trigonal Hg3Mg3S4Se2 in P3m1; DFT (r2SCAN); bulk modulus: 55 GPa
trigonal tungsten ruthenium palladium silicide W2RuPd2Si4 in P3m1; hybrid DFT (HSE06); enthalpy of formation: -0.03 eV atom⁻¹
tetragonal vanadium nitride V2N in I41/amd; DFT-PBEsol; average volume per atom: 10.5 A^3/atom
monoclinic Sr-Mn-Ni-Ga compound SrMnNiGa2 in C2; DFT-PBEsol; average volume per atom: 18.4 A^3/atom
tetragonal vanadium ruthenium germanide VRu4Ge3 in I4/mmm; DFT-PBEsol; average volume per atom: 13.4 A^3/atom
monoclinic Y-Co-Sn compound Y4Co2Sn5 in C2/m, biaxially strained by -1% in the (010) plane; hybrid DFT (HSE06); average volume per atom: 22.7 A^3/atom
monoclinic Ca2CPNIBr in Pm; DFT (r2SCAN) (remark: doubtful); hole effective mass mh* harmonically averaged over directions: 1.619 m0
Nb2Co4AlGa in P4/mmm, P4/mmm order with 33% unlike pairs; DFT (r2SCAN); average volume per atom: 12.6 A^3/atom
cubic PbCsBr3; DFT (r2SCAN); lattice parameter a: 5.944 Å; D_calc: 4.586 g/cc; mean nearest-neighbor separation: 3.218 Å; shortest Cs–neighbor distance in the first coordination shell: 4.203 Å; longest Cs bond length in the first coordination shell: 4.203 Å [experimental value: a = 5.874 Å (perovskite, high-temperature form); PbCsBr3 (orthorhombic, Pnma): density 4.86 g/cm³]
tetragonal Mn-Ir-Ni-Ga compound Mn2IrNi3Ga2 in P-4m2; rev-vdW-DF2; computed bandgap energy: 0.00 eV
WNi4Al3 in I4/mmm; DFT-PBEsol; D(E) averaged from about 0.2 eV below to about 0.2 eV above EF: 0.525 states/eV per atom; modulus of rigidity (Hill average): 59.28 GPa; E_VRH: 160.9 GPa; second-order elastic constant C11: 332.4 GPa; second-order elastic constant C12: 62.05 GPa; second-order elastic constant C13: 161.4 GPa
WOs3 in Pmmn; DFT-PBEsol; lowest optical-branch frequency at the BZ center (negative for an imaginary mode): 113.1 1/cm
RbAgSiCl6 in P312, at 1 GPa; DFT (r2SCAN); computed min. direct gap: 3.157 eV
trigonal lanthanum bismuth selenide La3BiSe2 in P-3m1, biaxially strained by +1% in the (0001) plane; PET-OMAD-S (machine-learned potential); strain-induced change in total energy: 1.010 meV per atom; average in-plane normal stress (+ tensile, − compressive): 0.477 GPa
rhombohedral ordered Zr0.75Ti0.25S2 in R-3m, pressure: 1 GPa; r2SCAN+D3(BJ); average volume per atom: 21.7 A^3/atom
orthorhombic LuLaO3, biaxially strained by -3.6% in the (100) plane; HSE06@PBE (remark: doubtful: a single step from semilocal orbitals may not be sound here); computed bandgap energy: 7.16 eV [experimental value: unstrained LuLaO3 (perovskite, Pnma): optical gap 5.6 eV]
orthorhombic Pb3Cd2S3Se2 in Imm2; DFT (r2SCAN); hole effective mass mh* harmonically averaged over directions: 1.717 m0
rhombohedral molybdenum tungsten iridium germanide MoWIr6Ge8 in R3; MACE-MPA-0 (machine-learned potential); average volume per atom: 15.1 A^3/atom
trigonal AlPSnS in P3m1; r2SCAN+D3(BJ); computed bandgap energy: 1.05 eV
orthorhombic potassium neptunium selenide KNp2Se6 in Immm; DFT (LDA); computed bandgap energy: 0.00 eV
pyrochlore V2Lu2O7 in Fd-3m, pressure: 2 GPa; DFT (r2SCAN); average volume per atom: 11.0 A^3/atom
NbMo5 in Cmmm; PET-OMat-S (machine-learned potential); bulk modulus: 236 GPa
weberite-type La3TaO7 in Cmcm; DFT-PBEsol; computed min. direct gap: 3.534 eV [experimental value: band gap 4.6 eV (orthorhombic weberite)]
Li2MoO4 in Fd-3m; DFT-PBEsol; modulus of rigidity (Hill average): 38.44 GPa; E_VRH: 97.87 GPa; second-order elastic constant C11: 107.3 GPa; second-order elastic constant C12: 54.17 GPa; second-order elastic constant C44: 49.25 GPa